{"formula": "Ni5Si", "case": "(010) film, about 11 Å thick, with Cu for the outermost Ni", "xc": "DFT (LDA)", "WF [eV]": 4.45}
{"formula": "PoSe3", "sg": "No. 229", "case": "(001) surface plane, d_slab = 11.7 Å", "xc": "DFT-PBEsol", "remark": "doubtful", "density of states N(E) averaged over approximately EF ± 0.2 eV [states/eV per atom]": 0.530}
{"formula": "SrSn2Se3", "sg": "No. 26", "case": "(110) surface plane, d_slab = 11.3 Å", "xc": "HISS", "computed energy band gap [eV]": 1.41}
{"formula": "Be12Pd", "sg": "No. 139", "xc": "mTASK", "density of states N(E) averaged over approximately EF ± 0.4 eV [states/eV per atom]": 0.133}
{"formula": "Pd4Au5", "sg": "No. 139", "case": "(100) surface plane, d_slab = 8.5 Å", "xc": "r2SCAN+D3(BJ)-ATM", "WF [eV]": 4.96}
{"formula": "NbCo", "sg": "No. 194", "case": "(10-10) surface plane, d_slab = 4.3 Å", "xc": "BEEF-vdW", "density of states N(E) averaged over approximately EF ± 0.2 eV [states/eV per atom]": 1.336, "spin polarization P close to the Fermi level [%]": -16.00, "largest local magnetic moment (spin contribution) [μ_B]": 0.874}
{"formula": "Ti6NO", "sg": "No. 163", "case": "neutral V_O, cell size N_atoms = 64", "xc": "DFT-PBEsol", "density of states N(E) averaged over approximately EF ± 0.4 eV [states/eV per atom]": 0.764}
{"formula": "MgCdZn2O4", "sg": "No. 119", "case": "(100) surface plane, d_slab = 4.4 Å", "xc": "r2SCAN+D3(BJ)", "remark": "doubtful: it includes the strain energy of another functional's geometry", "surface energy σ [J/m2]": 0.95}
{"formula": "Co4AgSe8", "sg": "No. 119", "case": "neutral V_Se (3-fold site), cell size N_atoms = 26", "xc": "DFT (LDA)", "density of states N(E) averaged over approximately EF ± 0.4 eV [states/eV per atom]": 0.721}
{"formula": "Mo3ReS4Se4", "sg": "No. 25", "case": "neutral V_Se (next to 1 Mo and 2 Re), 24 atoms per supercell, pure elements as reference", "xc": "r2SCAN+D3(BJ)", "ΔEf [eV]": 1.83}
{"formula": "Mg2CoAl3", "sg": "No. 194", "case": "neutral Mg_Co, 36 atoms per supercell, pure elements as reference", "xc": "r2SCAN+rVV10", "ΔEf [eV]": 1.22}
{"formula": "BaMgBiH", "sg": "No. 129", "case": "(100) surface plane, d_slab = 7.1 Å", "xc": "r2SCAN+D3(BJ)", "VBM depth below vacuum [eV]": 3.51}
{"formula": "Mg2ScPd2", "sg": "P-3m1", "case": "(11-20) surface, 9.0 Å film", "xc": "TM", "density of states N(E) averaged over approximately EF ± 0.2 eV [states/eV per atom]": 0.581}
{"formula": "InGa7P8", "sg": "No. 119", "case": "Se_P (next to 4 Ga), site fraction 1/16", "xc": "DFT-r2SCAN", "unit-cell parameter a [angstrom]": 7.860, "unit-cell parameter c [angstrom]": 10.99, "mean distance between the dopant and its 4 nearest neighbours [angstrom]": 2.559, "ΔV/V (per-atom volumes) [%]": 1.452}
{"formula": "Nb2RhCo", "sg": "P4/mmm", "xc": "DFT (LDA)", "remark": "doubtful", "mean carrier speed at the Fermi energy [10⁵ m/s]": 3.778}
{"formula": "V2W7", "sg": "No. 164", "case": "Re_W (next to 1 V and 7 W), site fraction 1/28", "xc": "DFT-HSE06", "density of states N(E) averaged over approximately EF ± 0.4 eV [states/eV per atom]": 0.341}